Computed values

Formula & Case & Method & Remark & Result \\
\hline
largely disordered Sr$_{3}$Al gate electrode on a-HfSiO$_{4}$, with 2 O/nm² at the interface & - & r2SCAN with HSE06 band edges & a learned potential made the glass; doubtful & p-type Schottky barrier 5.099 eV \\
amorphous SiO$_{2}$/predominantly crystalline HfO$_{2}$ with an oxide layer of 75% germanium and 25% protactinium & - & r²SCAN & a learned potential made the glass & threshold voltage shift -0.126 V; added thickness 2.863 Å; E$_{form}$ per cation w.r.t. crystalline oxide 0.304 eV \\
Fm-3m Al(110) on P-4m2 AlGaAs2(100) [zincblende (110)] & - & r2SCAN+rVV10 & - & shortest nearest-neighbor distance across the interface 2.49 Å; interface dipole potential step ΔV -0.41 eV \\
β-Ag$_{2}$MoO$_{4}$ (111) covered by tetragonal bismuth oxyselenide (112) & - & r2SCAN+rVV10 & - & work of separation 1.13 J/m2; shortest nearest-neighbor distance across the interface 2.26 Å; interface dipole potential step ΔV -0.08 eV \\
iridium (111) on a C40-type tantalum disilicide (10−11) substrate & - & r2SCAN+rVV10 & this method failed its lab check & work of separation 4.52 J/m2; work of adhesion (limited to the metal's work of cohesion) 4.52 J/m2; wetting angle 56 deg \\
cubic copper(I) bromide (110) on a tetragonal AlInP$_{2}$ (100) [zincblende (110)] substrate, fit 3 & - & r2SCAN+rVV10 with dielectric-dependent hybrid r2SCAN band edges & this method missed its lab check & valence band offset of CuBr with respect to AlInP$_{2}$ -0.70 eV; conduction band offset of CuBr with respect to AlInP$_{2}$ -0.40 eV \\
La_Ti substitutional defect at the Si(001)/C49-TiSi$_{2}$(010) interface & 1.69 x 10^14 cm^-2 & HSE & the contact is strongly strained; a lone dopant may differ; an idealized interface; the same calculation in r2SCAN failed its lab check & layer-resolved impurity site energy, titanium site, atomic layer 2 of C49-TiSi$_{2}$, vs. main interface site 0.00 eV; E(X_Ti, bulk C49-TiSi$_{2}$) − E(main interface site) 3.51 eV \\
ruthenium (0001) on a zircon-type hafnium silicate (100) substrate & - & r2SCAN+rVV10 & - & interface distance d$_{int}$ 1.96 Å \\
P4/nmm PrOCl(001) on I-42d CuInTe2(001) & - & r2SCAN+rVV10 & - & work of separation 0.18 J/m2; shortest nearest-neighbor distance across the interface 3.47 Å; interface dipole potential step ΔV -0.20 eV \\
Pnma Ni2Si(101) on F-43m GaP(110) & - & r2SCAN+rVV10 with HSE06 band edges & this method failed a lab check: a barrier's change between two metals on one substrate & n-type Schottky barrier 1.21 eV; p-type Schottky barrier 1.00 eV \\
crystalline IrRe gate electrode on a-HfO$_{2}$ & - & r²SCAN & a learned potential made the glass; this method failed its lab check & effective metal work function 4.486 eV \\
SrHf$_{0.75}$Ti$_{0.25}$O$_{3}$/KTa$_{0.25}$Nb$_{0.75}$O$_{3}$ heterojunction grown on KTa$_{0.5}$Nb$_{0.5}$O$_{3}$(001) & - & a dielectric-dependent hybrid + spin-orbit coupling & this method failed a lab check: barrier for electrons & conduction band offset of KTa$_{0.25}$Nb$_{0.75}$O$_{3}$ with respect to SrHf$_{0.75}$Ti$_{0.25}$O$_{3}$ -1.685 eV \\
scandium phosphide contact on c-BN (110) & - & r²SCAN & - & interfacial energy σ 2.83 J/m2 \\
a-Y$_{0.6}$P$_{0.4}$O$_{1.9}$–4H-SiC interface & - & r²SCAN & a learned potential made the glass & density of the dielectric 3.871 g cm⁻³; relative permittivity of the insulating film at optical frequencies 2.956 \\
gold (111) on a δ-MoN-type molybdenum mononitride (10−10) substrate & - & r2SCAN+rVV10 & - & work of separation 1.74 J/m2; work of adhesion (limited to the metal's work of cohesion) 1.74 J/m2; wetting angle 65 deg; interface distance d$_{int}$ 1.99 Å \\
tetragonal AlInP$_{2}$ (001) [zincblende (100)] on a tetragonal zinc silicon arsenide (100) substrate, fit 4 & - & r2SCAN+rVV10 with HSE06 band edges & not checked against measurements & valence band offset of AlInP$_{2}$ with respect to ZnSiAs$_{2}$ -0.57 eV; conduction band offset of AlInP$_{2}$ with respect to ZnSiAs$_{2}$ -0.08 eV \\
P63/mmc Hf(0001) on Pm-3m SrMnO3(111) & - & r2SCAN+rVV10 & this method failed a lab check: work of separation & work of separation 5.03 J/m2 \\
Pt3In on InAlAs2(001) & - & r²SCAN & - & interfacial energy σ 0.28 J/m2 \\
monolayer WSSe (Se side down) on In(001) & - & r2SCAN+rVV10 & - & work per unit area to rigidly separate the interface 0.368 J/m2; vertical distance between the monolayer and the surface 3.371 Å; work function Φ of the contact 4.063 eV; shift of the vacuum level caused by the 2D overlayer 0.775 eV \\
rhombohedral LaCuO$_{2}$ (11-20) covered by rhombohedral Ba$_{3}$W$_{2}$O$_{9}$ (11-20) & - & r2SCAN+rVV10 & - & work of separation 0.75 J/m2; shortest nearest-neighbor distance across the interface 2.44 Å; interface dipole potential step ΔV -1.00 eV \\
CaAg on β-Ga2O3(001) & - & r²SCAN & - & interfacial energy σ -4.17 J/m2 \\
orthorhombic strontium pyrotantalate (010) covered by tetragonal molybdenum dioxide (100) & - & r2SCAN+rVV10 & this method failed a lab check: work of separation & work of separation 0.30 J/m2 \\
Pb$_{3}$Ti gate electrode on a-Al$_{2}$O$_{3}$ & - & r²SCAN & a learned potential made the glass & Φ$_{m}$ of the separated electrode 3.841 eV; unrelaxed W$_{ad}$ 0.494 J/m2 \\
crystalline iridium gate electrode on a-Al$_{2}$O$_{3}$, with 2 O/nm² at the interface & - & r²SCAN & a learned potential made the glass; this method failed its lab check & effective metal work function 5.614 eV \\